crystal  functional  remark  reaction enthalpy at 298 K [kJ/mol]
formation of Ir(N(CH3)2)(CO)4 and SiH4 from IrH(CO)4 and SiH3N(CH3)2 by gas-phase ligand exchange  PBE0-D3(BJ)//ωB97X-D3(BJ)  not checked against measurements  146.5